With DFT-r2SCAN, we obtain for YZn2Sn2 (Cmcm, No. 63) a 5p-projected electron count per Sn site in the occupied bands of 2.9 and a barycentre of the filled part of the Sn 5p band referenced to the Fermi energy of -2.91 eV.
With DFT-r2SCAN, we obtain for Y3Pt12Sn (P4/mmm, No. 123) a 4d-projected electron count per Y site in the occupied bands of 2.2, a barycentre of the filled part of the Y 4d band referenced to the Fermi energy of -3.38 eV, a 5d-projected electron count per Pt site in the occupied bands of 9.0, a barycentre of the filled part of the Pt 5d band referenced to the Fermi energy of -3.10 eV, a 5s-projected electron count per Sn site in the occupied bands of 1.4 and a barycentre of the filled part of the Sn 5s band referenced to the Fermi energy of -8.09 eV.
Calculations on RaSn(BO3)2 (R-3, No. 148) with DFT-r2SCAN yield a 2p-projected electron count per O site in the occupied bands of 5.0 and a DOS-weighted average of E − E_VBM over occupied O 2p states of -2.45 eV.
Calculations on La3NiRh6Pt2 (R-3m, No. 166) with DFT-r2SCAN yield a 5d-projected electron count per La site in the occupied bands of 2.2, a barycentre of the filled part of the La 5d band referenced to the Fermi energy of -2.58 eV, a 4f-projected electron count per La site in the occupied bands of 0.2, a barycentre of the filled part of the La 4f band referenced to the Fermi energy of -1.75 eV, a 3d-projected electron count per Ni site in the occupied bands of 8.8 and a barycentre of the filled part of the Ni 3d band referenced to the Fermi energy of -1.50 eV.
Calculations on Pd5CuZn2 (Pbam, No. 55) with DFT-r2SCAN yield a 4d-projected electron count per Pd site in the occupied bands of 9.5, a barycentre of the filled part of the Pd 4d band referenced to the Fermi energy of -2.54 eV, a 3d-projected electron count per Cu site in the occupied bands of 9.8, a barycentre of the filled part of the Cu 3d band referenced to the Fermi energy of -2.05 eV, a 3d-projected electron count per Zn site in the occupied bands of 10 and a barycentre of the filled part of the Zn 3d band referenced to the Fermi energy of -6.94 eV.
With r2SCAN+rVV10, we obtain for La6As5F (C2/m, No. 12) a 5d-projected electron count per La site in the occupied bands of 1.9, a barycentre of the filled part of the La 5d band referenced to the Fermi energy of -2.80 eV, a 4f-projected electron count per La site in the occupied bands of 0.2, a barycentre of the filled part of the La 4f band referenced to the Fermi energy of -2.10 eV, a 4s-projected electron count per As site in the occupied bands of 1.5 and a barycentre of the filled part of the As 4s band referenced to the Fermi energy of -10.44 eV.
With DFT-r2SCAN, we obtain for Na2RuTeO6 (R3, No. 146) a 4d-projected electron count per Ru site in the occupied bands of 5.8, a DOS-weighted average of E − E_VBM over occupied Ru 4d states of -3.73 eV, a 5s-projected electron count per Te site in the occupied bands of 0.8, a DOS-weighted average of E − E_VBM over occupied Te 5s states of -10.74 eV, a 5p-projected electron count per Te site in the occupied bands of 1.3 and a DOS-weighted average of E − E_VBM over occupied Te 5p states of -6.94 eV.
Calculations on Ta3V8Ir (R3m, No. 160) with DFT-r2SCAN yield a 5d-projected electron count per Ta site in the occupied bands of 4.0, a barycentre of the filled part of the Ta 5d band referenced to the Fermi energy of -1.98 eV, a 3d-projected electron count per V site in the occupied bands of 4.0, a barycentre of the filled part of the V 3d band referenced to the Fermi energy of -1.66 eV, a 5d-projected electron count per Ir site in the occupied bands of 7.8 and a barycentre of the filled part of the Ir 5d band referenced to the Fermi energy of -3.43 eV.
With DFT-r2SCAN, we obtain for BaSrMgAl (F-43m, No. 216) a 5p-projected electron count per Ba site in the occupied bands of 6.0, a barycentre of the filled part of the Ba 5p band referenced to the Fermi energy of -13.76 eV, a 3p-projected electron count per Al site in the occupied bands of 3.3 and a barycentre of the filled part of the Al 3p band referenced to the Fermi energy of -0.81 eV.
With r2SCAN+rVV10, we obtain for La2YMgN (P4/mmm, No. 123) a 2p-projected electron count per N site in the occupied bands of 4.0 and a barycentre of the filled part of the N 2p band referenced to the Fermi energy of -3.07 eV.
With DFT-r2SCAN, we obtain for Sc3Ni4As4 (Pm, No. 6) a 4p-projected electron count per As site in the occupied bands of 4.0 and a barycentre of the filled part of the As 4p band referenced to the Fermi energy of -3.96 eV.
With DFT-r2SCAN, we obtain for La4RhGe (C2/c) a 5d-projected electron count per La site in the occupied bands of 2.2, a barycentre of the filled part of the La 5d band referenced to the Fermi energy of -1.59 eV, a 4f-projected electron count per La site in the occupied bands of 0.2, a barycentre of the filled part of the La 4f band referenced to the Fermi energy of -1.48 eV, a 4d-projected electron count per Rh site in the occupied bands of 8.2 and a barycentre of the filled part of the Rh 4d band referenced to the Fermi energy of -2.77 eV.